Calculated properties

## α-cristobalite SiO2(101) with 2.4 OSiMe3 and 2.4 OH per nm², band of the rock of CH3 bonded to Si (the highest in wavenumber of 3 such; 3 modes per cell) at the reacting site after the step O-H* + SiMe3(NMe2) → O-SiMe3* + HNMe2, 1.6 nm² cell
r2SCAN+rVV10 results
remark: one of several forms of this termination; the product may have lower forms
share of the named motion in the band: 74 %